* brownmillerite dicalcium aluminate, Na at the Ca position (NaCa), site fraction 1/8: r²SCAN+D3(BJ)-ATM total magnetic moment per cell 1 Bohr magnetons, highest spin magnetic moment among all atomic sites 0.141 Bohr magnetons
* scheelite calcium tungstate, Sc at the W position (ScW), site fraction 1/8: DFT-PBEsol total magnetic moment per cell 3 Bohr magnetons, highest spin magnetic moment among all atomic sites 0.519 Bohr magnetons
* trigonal Cs$_2$NaMnH$_6$ (#164), neutral vacant Mn site (VMn), 60-atom supercell: r²SCAN+rVV10 total magnetic moment per cell 13 Bohr magnetons, highest spin magnetic moment among all atomic sites 2.586 Bohr magnetons
* rhombohedral Li$_2$CaMgCl$_6$ (#146), Ag at the Mg position (AgMg), site fraction 1/4: DFT (r2SCAN) total magnetic moment per cell 1 Bohr magnetons, highest spin magnetic moment among all atomic sites 0.378 Bohr magnetons
* ferroelectric orthorhombic zirconia, Re at the Zr position (ReZr), site fraction 1/8: vdW-DF-cx total magnetic moment per cell 3 Bohr magnetons
* melilite-type Sr$_2$MnGe$_2$O$_7$, neutral Ge on the Sr site (GeSr), 48-atom supercell: r²SCAN+rVV10 total magnetic moment per cell 20 Bohr magnetons, highest spin magnetic moment among all atomic sites 4.176 Bohr magnetons
* monoclinic Na$_4$FeO$_3$ (#9), neutral interstitial H atom ($\mathrm{H_{i}}$), 48-atom supercell: DFT (r2SCAN) total magnetic moment per cell 23 Bohr magnetons, highest spin magnetic moment among all atomic sites 3.481 Bohr magnetons
* Li2NbO3 (C2/m), Cd substituting for Li (site 3 of 3), 1 in 12: r²SCAN+D3(BJ)-ATM total magnetic moment per cell 1 Bohr magnetons, highest spin magnetic moment among all atomic sites 0.121 Bohr magnetons